First-principles data

We ran r2SCAN meta-GGA on a Ga atom (bonded to 4 O; 2.50 Å from the defect) at interstitial H (charge +1; as a hydroxyl; nearest metals Ga at 2.3 Å, Ga at 2.3 Å, Ga at 2.5 Å, Ga at 3.3 Å and Ga at 3.3 Å) in amorphous gallium-zinc oxide (5:1 Ga:Zn) (remark: not checked against measurements; a learned potential made the glass; without the cell's charged background, about 0.2 eV higher per unit of positive charge; with the core hole its sign may differ) and found that its ΔE_B(Ga 1s, initial state) with respect to the pristine-film Ga average is -0.08 eV and its initial-state Ga 1s core-level binding energy shift relative to the same atom in the defect-free structure is 0.07 eV. We ran PBEsol ΔSCF on r²SCAN+rVV10 geometries on an F atom (in F5W; bonded to W; F-W 1.87 Å) of the adsorbed product of the step WF6 → WF5* + F* on adsorbate-free Pt (111) facet (coverage 0.94 per nm²) (remark: its lab check passed, but had no case like this; the program warned about the relaxation's electronic state; the product may have lower forms; a charge-transfer final state, so the main line may lie higher) and found that its F 1s core-level binding energy relative to E_F (calibrated against one experimental peak) is 683.61 eV.